{"formula": "HfNiSi", "sg": "No. 129", "xc": "N12", "theoretical band gap [eV]": 0.0}
{"formula": "θ-manganese mononitride", "sg": "No. 139", "xc": "HSE06", "volume [Å³ per atom]": 9}
{"formula": "CaCu2In", "sg": "Fm-3m", "xc": "PBEsol", "density of states within about 0.2 eV of the Fermi level [states/eV per atom]": 0.465, "mean Fermi velocity [10⁵ m/s]": 7.251, "shear modulus (Hill average) [GPa]": 23.01, "Young's modulus (Hill average) [GPa]": 62.34, "elastic constant C11 [GPa]": 102.3, "elastic constant C12 [GPa]": 56.10}
{"formula": "LaFeGe3", "sg": "No. 107", "case": "(001) plane strained biaxially by -2.25%", "xc": "SevenNet-0 (machine-learned potential)", "energy relative to the unstrained cell [meV/atom]": 7.754, "mean in-plane stress, positive in tension [GPa]": -2.924}